Relaxed structures from a DFT study of As on Al's site in Al2O3 (R-3c)

They can include metastable forms and reference structures, such as a clean host or a free molecule. Learned potentials proposed many of the starting structures, and made any amorphous part.

A periodic cell (Al75AsO114, charge -4), relaxed in HSE06:
190
Lattice="4.7596 10.9917 -4.3321 7.1393 -9.6178 -4.3321 -11.8989 -1.374 -4.3321" pbc="T T T"
Al -0.004 -0.009 -11.066
Al -0.007 -2.744 -10.576
Al -2.376 1.364 -10.557
Al 2.376 1.364 -10.603
O 4.025 -1.261 -9.756
O 1.641 2.838 -9.756
O -3.128 5.372 -9.756
O -3.088 -5.402 -9.724
O -0.912 -4.132 -9.732
O -3.108 -2.863 -9.734
O 1.647 -2.865 -9.727
O -0.718 -1.257 -9.715
O -3.3 0.004 -9.71
O 1.457 0 -9.736
O -0.723 1.269 -9.722
O 3.979 1.288 -9.738
O -3.091 2.869 -9.718
O -0.92 4.124 -9.749
O 6.105 0.205 -9.609
O 8.694 1.431 -9.423
Al -4.759 -5.475 -8.928
Al 0 -5.495 -8.904
Al -2.381 -1.385 -8.886
Al 2.387 -1.367 -8.905
Al -4.755 2.742 -8.894
Al -0.003 2.742 -8.903
Al 4.76 2.742 -8.902
Al -2.449 6.857 -8.934
Al 9.521 0.025 -8.546
Al -4.747 -8.237 -8.438
Al -2.384 -4.123 -8.437
Al 2.378 -4.101 -8.426
Al -4.76 -0.007 -8.429
Al -0.005 -0.009 -8.416
Al 4.766 0.014 -8.381
Al -2.381 4.115 -8.419
Al 2.376 4.072 -8.437
Al -4.781 8.246 -8.422
O 0.969 6.646 -7.715
O -1.878 8.082 -7.687
O -3.839 -9.616 -7.578
O -1.66 -8.353 -7.602
O -6.388 -8.323 -7.56
O -4.034 -6.768 -7.589
O 0.722 -6.74 -7.585
O -6.229 -5.501 -7.587
O -1.458 -5.505 -7.598
O 3.306 -5.432 -7.57
O -4.055 -4.258 -7.616
O 0.736 -4.229 -7.596
O 5.485 -4.207 -7.585
O -6.42 -2.647 -7.599
O -1.644 -2.639 -7.598
O 3.101 -2.623 -7.579
O -3.844 -1.373 -7.574
O 0.921 -1.377 -7.57
O 5.64 -1.365 -7.564
O -6.416 -0.115 -7.587
O -1.647 -0.119 -7.579
O 3.1 -0.11 -7.574
O 7.87 -0.103 -7.553
O -4.028 1.491 -7.579
O 0.738 1.471 -7.586
O -6.212 2.747 -7.568
O -1.46 2.747 -7.598
O 3.302 2.718 -7.584
O -4.032 4.002 -7.576
O 0.72 3.959 -7.593
O 5.49 4.017 -7.569
O 3.142 5.441 -7.597
O -6.408 5.583 -7.565
O -1.667 5.586 -7.585
O -3.91 6.818 -7.6
O -4.039 9.738 -7.585
O 7.852 -2.718 -7.467
O 10.497 -1.363 -7.502
O 5.476 1.521 -7.533
O 10.263 1.526 -7.506
O 8.043 2.846 -7.454
O -6.365 8.126 -7.513
Al -2.379 -6.879 -6.752
Al 9.517 -2.721 -6.758
Al 4.735 5.499 -6.751
O 0.13 8.61 -6.77
Al -7.141 -6.862 -6.731
Al 2.381 -6.787 -6.721
Al -4.762 -2.762 -6.748
Al -0.016 -2.758 -6.728
Al 4.763 -2.722 -6.744
Al -7.133 1.369 -6.736
Al -2.36 1.371 -6.738
Al 2.377 1.372 -6.734
Al 7.164 1.368 -6.749
Al -4.782 5.474 -6.735
Al 0.019 5.468 -6.743
Al -2.344 9.636 -6.733
Al 7.145 -1.373 -6.376
Al -4.75 -5.511 -6.275
Al -0.005 -5.509 -6.273
Al 4.776 -5.468 -6.258
Al -7.164 -1.393 -6.276
Al 2.362 -1.37 -6.253
Al -9.517 2.757 -6.267
Al 0.012 2.754 -6.269
Al 4.77 2.75 -6.25
Al -2.413 6.867 -6.301
Al 7.117 6.868 -6.261
Al 2.41 6.96 -6.259
Al 2.505 -9.491 -6.171
Al -2.411 -1.396 -6.198
Al -4.747 2.734 -6.247
O -3.295 -2.893 -5.555
O -3.089 -5.666 -5.467
O -0.707 -4.043 -5.484
O -8.114 -2.76 -5.454
O -5.536 -1.53 -5.46
O -3.104 0.18 -5.467
O -0.902 1.414 -5.473
O 1.645 -8.056 -5.393
O 6.413 -8.093 -5.399
O -0.913 -6.902 -5.447
O 3.849 -6.802 -5.371
O 1.648 -5.575 -5.419
O 6.423 -5.585 -5.421
O -5.536 -4.054 -5.439
O 4.023 -3.992 -5.413
O 1.453 -2.741 -5.412
O 6.194 -2.736 -5.412
O -10.275 -1.484 -5.421
O -0.742 -1.491 -5.402
O 4.007 -1.477 -5.411
O -7.88 0.105 -5.432
O 1.645 0.118 -5.418
O 6.411 0.11 -5.414
O -10.431 1.384 -5.413
O -5.685 1.361 -5.42
O 3.838 1.37 -5.409
O -7.86 2.632 -5.417
O 1.67 2.647 -5.434
O 6.405 2.636 -5.381
O -3.092 2.685 -5.427
O -5.485 4.223 -5.411
O -0.72 4.234 -5.425
O 4.043 4.212 -5.392
O -3.315 5.505 -5.422
O 1.458 5.49 -5.427
O 6.235 5.478 -5.41
O -0.771 6.725 -5.419
O 4.07 6.717 -5.395
O 6.392 8.343 -5.411
O 3.919 9.65 -5.254
O 1.782 8.155 -5.103
Al 0.031 8.348 -4.986
Al -2.338 -4.193 -4.571
Al 2.376 -4.104 -4.565
Al -4.784 -0.051 -4.558
Al -9.533 -0.016 -4.59
Al 4.771 -0.008 -4.584
Al -0.017 0.052 -4.551
Al 2.376 4.14 -4.583
Al -2.363 4.16 -4.572
Al 4.782 -8.177 -4.495
Al 4.736 8.246 -4.544
Al 2.38 -6.853 -4.064
Al -4.817 -2.897 -4.092
Al -0.02 -2.753 -4.068
Al 4.753 -2.748 -4.103
Al -7.138 1.372 -4.091
Al -2.39 1.442 -4.078
Al 2.4 1.387 -4.092
Al 0.016 5.547 -4.082
Al 4.763 5.492 -4.098
O 0.962 -4.142 -3.255
O -1.506 -3.189 -3.286
O 3.1 -2.846 -3.252
O -6.242 0.018 -3.259
O 3.301 -0.002 -3.258
O -1.334 0.244 -3.308
O 0.809 1.315 -3.261
O -4.028 1.464 -3.254
O -1.64 2.932 -3.254
O 3.128 2.871 -3.251
O 0.931 4.122 -3.256
O 3.118 -5.369 -3.241
O 0.704 -1.26 -3.247
O 3.115 5.385 -3.243
As -3.28 -1.275 -3.131
Al 2.331 -1.355 -2.401
Al 0.014 2.729 -2.425
Al -0.16 -0.063 -1.924

A periodic cell (Al75AsO114), relaxed in HSE06:
190
Lattice="4.7596 10.9917 -4.3321 7.1393 -9.6178 -4.3321 -11.8989 -1.374 -4.3321" pbc="T T T"
Al -0.003 0.001 -11.066
Al -0.005 -2.746 -10.588
Al -2.38 1.374 -10.585
Al 2.362 1.378 -10.587
O -0.926 -4.122 -9.75
O -3.11 -2.861 -9.754
O 6.219 -0.002 -9.772
O -3.123 5.371 -9.752
O -3.11 -5.383 -9.75
O 1.641 -2.861 -9.741
O -0.732 -1.261 -9.749
O 4.009 -1.258 -9.714
O -3.303 -0.001 -9.75
O 1.449 0.001 -9.742
O -0.731 1.262 -9.741
O 4.023 1.266 -9.745
O -3.109 2.857 -9.746
O 1.649 2.857 -9.742
O -0.924 4.117 -9.747
Al -4.761 -5.494 -8.913
Al -0.002 -5.494 -8.906
Al -2.381 -1.376 -8.912
Al 2.366 -1.373 -8.893
Al 7.139 -1.374 -8.916
Al -4.76 2.745 -8.906
Al -0.002 2.744 -8.9
Al 4.763 2.748 -8.902
Al -2.432 6.854 -8.91
Al -4.759 -8.241 -8.422
Al -2.379 -4.121 -8.427
Al 2.377 -4.116 -8.424
Al -4.761 0 -8.427
Al -0.003 -0.001 -8.422
Al 4.752 -0.008 -8.416
Al 9.516 0.01 -8.416
Al -2.381 4.118 -8.424
Al 2.384 4.111 -8.418
Al -4.772 8.245 -8.418
O -3.847 -9.611 -7.575
O -6.41 -8.354 -7.578
O -1.652 -8.354 -7.58
O -4.029 -6.76 -7.582
O 0.725 -6.753 -7.581
O -6.221 -5.508 -7.597
O -1.458 -5.494 -7.582
O 3.306 -5.479 -7.58
O -4.035 -4.239 -7.593
O 0.73 -4.235 -7.584
O 5.493 -4.228 -7.587
O -6.413 -2.63 -7.594
O -1.639 -2.633 -7.597
O 3.104 -2.636 -7.575
O 7.868 -2.633 -7.587
O -3.831 -1.375 -7.593
O 0.92 -1.374 -7.578
O 5.684 -1.376 -7.587
O 10.434 -1.372 -7.587
O -6.42 -0.102 -7.597
O -1.651 -0.109 -7.582
O 3.104 -0.11 -7.571
O 7.865 -0.113 -7.587
O -4.033 1.484 -7.582
O 0.728 1.475 -7.575
O 5.49 1.479 -7.587
O 10.251 1.489 -7.571
O -6.216 2.75 -7.583
O -1.458 2.746 -7.58
O 3.307 2.74 -7.58
O 8.064 2.752 -7.575
O -4.034 4.005 -7.581
O 0.731 3.979 -7.573
O 5.5 3.998 -7.58
O -6.427 5.603 -7.58
O -1.654 5.613 -7.588
O 3.167 5.575 -7.592
O 1.038 6.681 -7.552
O -3.895 6.835 -7.592
O -6.42 8.132 -7.579
O -1.873 8.126 -7.552
O -4.06 9.743 -7.573
Al -4.76 -2.748 -6.76
Al -7.144 -6.872 -6.741
Al -2.376 -6.87 -6.738
Al 2.38 -6.844 -6.739
Al 0.003 -2.751 -6.741
Al 4.758 -2.747 -6.741
Al 9.519 -2.75 -6.741
Al -7.139 1.379 -6.741
Al -2.382 1.377 -6.738
Al 2.38 1.371 -6.734
Al 7.14 1.375 -6.741
Al -0.009 5.445 -6.717
Al -4.783 5.483 -6.74
Al 4.782 5.482 -6.74
Al -2.419 9.651 -6.716
Al -4.76 -5.514 -6.274
Al 0.003 -5.502 -6.262
Al 4.763 -5.492 -6.256
Al -7.156 -1.365 -6.274
Al -2.364 -1.365 -6.274
Al 2.38 -1.374 -6.253
Al 7.139 -1.374 -6.264
Al -9.52 2.748 -6.253
Al 0.005 2.731 -6.254
Al 4.76 2.743 -6.256
Al -4.757 2.754 -6.262
Al 7.132 6.87 -6.262
Al 2.4 -9.586 -6.246
Al 2.397 6.836 -6.246
Al -2.418 6.872 -6.246
O -5.552 -4.04 -5.481
O -3.245 -2.788 -5.481
O -5.483 -1.416 -5.481
O 4.045 -9.713 -5.382
O 1.653 -8.124 -5.413
O 6.415 -8.126 -5.41
O -0.918 -6.878 -5.421
O 3.841 -6.861 -5.409
O -3.104 -5.622 -5.424
O 1.653 -5.605 -5.417
O 6.413 -5.606 -5.417
O -0.711 -4.016 -5.42
O 4.032 -4.007 -5.418
O -8.077 -2.745 -5.424
O 1.459 -2.747 -5.414
O 6.216 -2.747 -5.422
O -10.25 -1.483 -5.41
O -0.724 -1.485 -5.415
O 4.032 -1.486 -5.418
O -7.872 0.115 -5.415
O -3.099 0.123 -5.424
O 1.652 0.11 -5.409
O 6.412 0.111 -5.422
O -10.441 1.376 -5.409
O -5.687 1.392 -5.42
O -0.919 1.374 -5.41
O 3.837 1.371 -5.417
O -7.87 2.638 -5.414
O -3.104 2.644 -5.421
O 1.654 2.629 -5.41
O 6.412 2.634 -5.418
O -5.492 4.234 -5.417
O -0.729 4.226 -5.413
O 4.036 4.226 -5.409
O -3.31 5.494 -5.413
O 1.464 5.474 -5.382
O 6.218 5.493 -5.417
O -0.728 6.762 -5.44
O 4.036 6.752 -5.413
O 1.647 8.354 -5.44
O 6.401 8.356 -5.421
O 3.844 9.622 -5.413
Al 4.767 -8.232 -4.561
Al -2.34 -4.159 -4.578
Al 2.382 -4.121 -4.574
Al -9.522 0.003 -4.568
Al 0.004 0.001 -4.568
Al 4.761 0 -4.58
Al -4.748 0.053 -4.578
Al -2.382 4.125 -4.57
Al 2.386 4.11 -4.561
Al 4.757 8.24 -4.57
Al 2.386 -6.871 -4.092
Al 0.004 -2.747 -4.092
Al 4.76 -2.749 -4.095
Al -7.143 1.377 -4.092
Al -2.373 1.384 -4.086
Al 2.382 1.372 -4.09
Al 0.01 5.493 -4.084
Al 4.755 5.491 -4.092
As -4.76 -2.748 -4.004
O 3.106 -5.384 -3.251
O -1.655 -2.864 -3.256
O 3.11 -2.86 -3.25
O -6.211 -0.001 -3.256
O 3.299 -0.001 -3.25
O -4.033 1.33 -3.26
O 0.928 -4.122 -3.249
O 0.73 -1.262 -3.248
O -3.925 -1.067 -3.22
O -1.432 0.018 -3.241
O 0.738 1.267 -3.243
O -1.647 2.868 -3.247
O 3.109 2.858 -3.246
O 0.923 4.117 -3.239
O 3.11 5.38 -3.243
Al -2.332 -1.356 -2.385
Al 2.377 -1.377 -2.406
Al 0.002 2.75 -2.402
Al 0.012 0.013 -1.922

A periodic cell (Al75AsO114, charge +2), relaxed in HSE06:
190
Lattice="4.7596 10.9917 -4.3321 7.1393 -9.6178 -4.3321 -11.8989 -1.374 -4.3321" pbc="T T T"
Al 0.004 0.001 -11.09
Al 0.012 -2.758 -10.601
Al -2.378 1.39 -10.601
Al 2.379 1.377 -10.59
O -3.104 5.388 -9.751
O -3.114 -5.382 -9.748
O -0.932 -4.105 -9.724
O -3.116 -2.865 -9.746
O 1.652 -2.863 -9.747
O -0.722 -1.266 -9.746
O 4.032 -1.265 -9.744
O -3.303 0.008 -9.746
O 1.458 -0.005 -9.748
O 6.217 -0.002 -9.748
O -0.739 1.246 -9.724
O 4.029 1.26 -9.745
O -3.107 2.863 -9.747
O 1.648 2.861 -9.746
O -0.921 4.122 -9.749
Al -2.38 -1.374 -9.04
Al -4.774 -5.5 -8.909
Al 0.002 -5.499 -8.907
Al 2.39 -1.384 -8.909
Al 7.137 -1.376 -8.909
Al 4.76 2.746 -8.905
Al -4.757 2.762 -8.909
Al 0.001 2.751 -8.907
Al -2.389 6.869 -8.904
Al -4.759 -8.241 -8.42
Al -2.402 -4.16 -8.447
Al 2.389 -4.129 -8.433
Al -4.783 0.038 -8.447
Al 0.043 0 -8.447
Al 4.756 -0.001 -8.42
Al 9.519 0 -8.427
Al -2.379 4.134 -8.433
Al 2.382 4.112 -8.421
Al -4.76 8.243 -8.425
O -3.841 -9.615 -7.579
O -6.409 -8.356 -7.578
O -1.654 -8.355 -7.579
O 0.728 -6.761 -7.582
O -4.03 -6.75 -7.579
O -6.215 -5.486 -7.577
O -1.457 -5.486 -7.576
O 3.306 -5.505 -7.59
O -4.029 -4.221 -7.577
O 0.736 -4.244 -7.586
O 5.486 -4.231 -7.584
O -6.424 -2.638 -7.586
O -1.65 -2.595 -7.555
O 3.098 -2.638 -7.577
O 7.866 -2.634 -7.585
O -3.802 -1.396 -7.555
O 0.909 -1.378 -7.577
O 5.68 -1.372 -7.578
O 10.44 -1.372 -7.578
O -6.403 -0.117 -7.576
O -1.688 -0.131 -7.555
O 3.1 -0.114 -7.579
O 7.87 -0.112 -7.578
O -4.022 1.477 -7.577
O 0.719 1.481 -7.576
O 5.487 1.482 -7.579
O 10.246 1.484 -7.578
O -6.211 2.742 -7.579
O 3.302 2.745 -7.58
O 8.064 2.748 -7.585
O -1.453 2.76 -7.586
O -4.024 4.002 -7.577
O 0.731 4.012 -7.582
O 5.49 4.004 -7.582
O -6.413 5.605 -7.578
O -1.646 5.616 -7.59
O 3.113 5.608 -7.58
O -3.839 6.866 -7.584
O 0.933 6.888 -7.607
O -6.413 8.129 -7.585
O -1.67 8.135 -7.576
O -4.037 9.731 -7.582
Al 9.517 -2.752 -6.757
Al 7.136 1.378 -6.757
Al -7.139 -6.866 -6.745
Al -2.378 -6.871 -6.738
Al 2.382 -6.874 -6.744
Al -4.827 -2.789 -6.741
Al 0.069 -2.786 -6.741
Al 4.755 -2.749 -6.745
Al -7.142 1.373 -6.738
Al 2.379 1.377 -6.738
Al -2.382 1.453 -6.741
Al -4.757 5.493 -6.745
Al 0.002 5.5 -6.744
Al 4.764 5.481 -6.728
Al -2.395 9.621 -6.728
Al -4.752 -5.511 -6.256
Al 0.003 -5.512 -6.256
Al 4.758 -5.492 -6.255
Al -7.156 -1.369 -6.256
As -2.38 -1.374 -6.324
Al 2.389 -1.359 -6.256
Al 7.124 -1.38 -6.269
Al -9.517 2.746 -6.258
Al -4.777 2.749 -6.256
Al 4.756 2.746 -6.258
Al 0.011 2.759 -6.256
Al -2.383 6.867 -6.255
Al 7.143 6.869 -6.255
Al 2.376 -9.622 -6.242
Al 2.384 6.869 -6.242
O -3.229 -2.706 -5.473
O -0.803 -1.443 -5.473
O -3.109 0.027 -5.473
O 4.031 -9.731 -5.422
O 1.653 -8.132 -5.422
O 6.408 -8.131 -5.416
O -0.924 -6.869 -5.413
O 3.836 -6.874 -5.425
O -3.102 -5.596 -5.415
O 1.651 -5.605 -5.418
O 6.407 -5.608 -5.412
O -5.457 -3.997 -5.406
O -0.719 -3.991 -5.42
O 4.024 -4.008 -5.419
O -8.06 -2.75 -5.418
O 1.43 -2.726 -5.406
O 6.212 -2.748 -5.415
O -10.25 -1.488 -5.422
O -5.477 -1.504 -5.42
O 4.029 -1.484 -5.416
O -7.867 0.113 -5.413
O 1.637 0.112 -5.415
O 6.429 0.111 -5.392
O -10.443 1.376 -5.413
O -5.676 1.362 -5.415
O -0.944 1.373 -5.42
O 3.836 1.371 -5.414
O -7.866 2.637 -5.414
O -3.114 2.602 -5.406
O 1.651 2.634 -5.413
O 6.414 2.64 -5.416
O -5.49 4.232 -5.416
O -0.732 4.233 -5.418
O 4.032 4.233 -5.413
O -3.302 5.489 -5.419
O 1.456 5.498 -5.422
O 6.218 5.498 -5.412
O -0.726 6.759 -5.425
O 4.032 6.759 -5.416
O 1.651 8.357 -5.422
O 6.407 8.358 -5.425
O 3.835 9.618 -5.422
Al 4.758 -8.242 -4.577
Al 2.384 -4.129 -4.571
Al -9.522 -0.001 -4.573
Al 4.755 -0.001 -4.575
Al -2.377 4.13 -4.571
Al 2.38 4.124 -4.573
Al 4.761 8.243 -4.577
Al -2.348 -4.153 -4.546
Al -4.803 -0.013 -4.546
Al 0.01 0.044 -4.546
Al 2.38 -6.869 -4.093
Al 4.748 -2.753 -4.101
Al -7.15 1.377 -4.088
Al 2.386 1.381 -4.088
Al -0.001 5.496 -4.093
Al 4.761 5.493 -4.088
Al 0.019 -2.788 -4.045
Al -4.805 -2.745 -4.045
Al -2.356 1.411 -4.045
O 3.112 -5.384 -3.252
O -1.645 -2.854 -3.266
O 3.098 -2.859 -3.258
O -4.029 -1.271 -3.266
O 0.707 -1.262 -3.275
O -1.467 0.002 -3.266
O -4.021 1.243 -3.275
O 0.928 -4.139 -3.244
O -6.219 -0.005 -3.248
O 3.299 0.001 -3.25
O 0.725 1.266 -3.248
O -1.64 2.874 -3.244
O 3.11 2.862 -3.247
O 0.926 4.126 -3.25
O 3.112 5.385 -3.246
Al -2.38 -1.374 -2.402
Al 2.374 -1.374 -2.412
Al 0.01 2.759 -2.396
Al -0.002 0.005 -1.91

A periodic cell (Al75AsO114, charge +2), relaxed in HSE06:
190
Lattice="4.7596 10.9917 -4.3321 7.1393 -9.6178 -4.3321 -11.8989 -1.374 -4.3321" pbc="T T T"
Al -0.001 0.003 -11.072
Al 0.003 -2.747 -10.585
Al -2.379 1.375 -10.593
Al 2.371 1.378 -10.586
O -3.106 -5.382 -9.751
O 1.66 -2.859 -9.753
O 4.052 -1.261 -9.771
O -3.304 0.001 -9.751
O 6.226 0.002 -9.763
O -3.115 5.377 -9.752
O -0.922 -4.119 -9.745
O -3.11 -2.859 -9.744
O -0.727 -1.263 -9.746
O 1.461 0.001 -9.748
O -0.729 1.262 -9.749
O 4.033 1.267 -9.746
O -3.106 2.861 -9.749
O 1.648 2.867 -9.746
O -0.922 4.133 -9.742
Al -4.757 -5.502 -8.924
Al 0.003 -5.497 -8.911
Al -2.376 -1.369 -8.924
Al 2.382 -1.373 -8.909
Al 7.14 -1.374 -8.899
Al -0.005 2.745 -8.905
Al -4.76 2.75 -8.911
Al 4.75 2.759 -8.893
Al -2.449 6.834 -8.906
Al -4.759 -8.249 -8.425
Al -2.365 -4.128 -8.435
Al 2.377 -4.125 -8.418
Al -4.762 0.015 -8.435
Al 0.004 0.002 -8.425
Al 4.761 0.004 -8.408
Al 9.523 -0.003 -8.408
Al -2.383 4.111 -8.426
Al 2.368 4.107 -8.42
Al -4.766 8.261 -8.42
O -3.831 -9.619 -7.582
O -6.409 -8.354 -7.583
O -1.646 -8.359 -7.578
O -4.024 -6.758 -7.582
O 0.735 -6.763 -7.582
O -6.207 -5.48 -7.559
O -1.454 -5.498 -7.582
O 3.303 -5.502 -7.58
O -4.024 -4.239 -7.58
O 0.727 -4.235 -7.584
O 5.487 -4.234 -7.582
O -6.418 -2.64 -7.58
O -1.67 -2.636 -7.559
O 3.111 -2.635 -7.589
O 7.868 -2.635 -7.587
O -3.836 -1.366 -7.58
O 0.921 -1.374 -7.583
O 5.684 -1.374 -7.587
O 10.443 -1.376 -7.582
O -6.401 -0.128 -7.559
O -1.654 -0.107 -7.582
O 3.11 -0.114 -7.587
O 7.867 -0.113 -7.587
O -4.031 1.489 -7.582
O 0.727 1.491 -7.582
O 5.489 1.487 -7.582
O 10.246 1.486 -7.587
O -6.215 2.747 -7.584
O 3.299 2.748 -7.58
O 8.062 2.745 -7.589
O -1.457 2.754 -7.579
O -4.029 4.017 -7.582
O 0.72 4.023 -7.581
O 5.483 4.012 -7.58
O -6.405 5.611 -7.58
O -1.661 5.629 -7.585
O 3.074 5.619 -7.57
O -3.809 6.893 -7.57
O 0.848 6.912 -7.639
O -6.408 8.134 -7.58
O -1.577 8.175 -7.639
O -4.015 9.731 -7.581
Al -4.759 -2.748 -6.873
Al -7.142 -6.875 -6.744
Al -2.366 -6.874 -6.742
Al 2.383 -6.863 -6.735
Al 0.006 -2.748 -6.744
Al 4.758 -2.749 -6.742
Al 9.521 -2.75 -6.742
Al -7.142 1.378 -6.744
Al -2.382 1.387 -6.742
Al 2.378 1.371 -6.74
Al 7.14 1.376 -6.742
Al -4.767 5.494 -6.735
Al -0.033 5.465 -6.711
Al 4.765 5.489 -6.735
Al -2.39 9.662 -6.711
Al -4.738 -5.535 -6.281
Al 0.009 -5.502 -6.266
Al 4.76 -5.499 -6.253
Al -7.183 -1.373 -6.281
Al 2.379 -1.375 -6.261
Al 7.14 -1.374 -6.26
Al -2.357 -1.337 -6.281
Al -9.517 2.747 -6.261
Al 0.001 2.737 -6.254
Al 4.757 2.749 -6.253
Al -4.759 2.758 -6.266
Al 7.13 6.864 -6.266
Al 2.356 -9.581 -6.21
Al -2.399 6.83 -6.21
Al 2.424 6.872 -6.21
O 4.022 -9.749 -5.439
O 1.639 -8.119 -5.408
O 6.41 -8.135 -5.416
O -0.929 -6.86 -5.409
O 3.834 -6.878 -5.421
O -3.113 -5.596 -5.411
O 1.653 -5.607 -5.417
O 6.41 -5.609 -5.414
O -5.489 -3.968 -5.389
O -0.719 -4.013 -5.42
O 4.034 -4.012 -5.413
O -8.049 -2.75 -5.411
O -3.338 -2.77 -5.389
O 1.455 -2.747 -5.416
O 6.219 -2.747 -5.412
O -10.239 -1.487 -5.414
O -5.451 -1.506 -5.389
O -0.738 -1.492 -5.41
O 4.032 -1.489 -5.419
O -7.858 0.106 -5.41
O -3.117 0.102 -5.411
O 1.652 0.111 -5.417
O 6.411 0.109 -5.412
O -10.441 1.374 -5.417
O -5.684 1.383 -5.42
O -0.927 1.367 -5.414
O 3.837 1.375 -5.414
O -7.867 2.633 -5.416
O -3.113 2.625 -5.409
O 1.649 2.638 -5.416
O 6.408 2.635 -5.413
O -5.489 4.234 -5.417
O -0.734 4.232 -5.414
O 4.026 4.241 -5.421
O -3.308 5.479 -5.408
O 1.446 5.513 -5.439
O 6.217 5.494 -5.417
O -0.735 6.764 -5.431
O 4.049 6.761 -5.408
O 1.649 8.347 -5.431
O 6.423 8.357 -5.409
O 3.841 9.613 -5.414
Al 4.76 -8.246 -4.577
Al -2.314 -4.164 -4.574
Al 2.378 -4.124 -4.579
Al -9.518 0.006 -4.573
Al 0.005 -0.004 -4.573
Al 4.754 0.001 -4.592
Al -4.755 0.077 -4.574
Al -2.384 4.107 -4.561
Al 2.378 4.122 -4.577
Al 4.774 8.247 -4.561
As -4.759 -2.748 -4.158
Al 2.379 -6.866 -4.086
Al 4.748 -2.758 -4.103
Al 0.011 -2.746 -4.093
Al -7.147 1.382 -4.093
Al -2.361 1.371 -4.088
Al 2.376 1.376 -4.093
Al -0.004 5.494 -4.076
Al 4.764 5.494 -4.086
O 3.109 -5.382 -3.252
O -1.664 -2.879 -3.253
O -4.03 -1.348 -3.306
O -6.193 -0.002 -3.253
O 3.3 -0.006 -3.25
O 3.11 2.858 -3.251
O 0.924 4.124 -3.255
O 3.106 5.386 -3.257
O 0.915 -4.125 -3.25
O 3.105 -2.862 -3.249
O 0.724 -1.265 -3.246
O -1.464 -0.014 -3.249
O -4.024 1.226 -3.238
O 0.725 1.257 -3.249
O -1.65 2.857 -3.247
Al -2.336 -1.388 -2.379
Al 2.37 -1.383 -2.41
Al 0.003 2.747 -2.407
Al 0.009 0.006 -1.922
